* trigonal Mo4S3Se4Te (P3m1): optB88-vdW (remark: doubtful: the gap is so narrow that the bands may be inverted) effective mass of electrons 0.62 m_e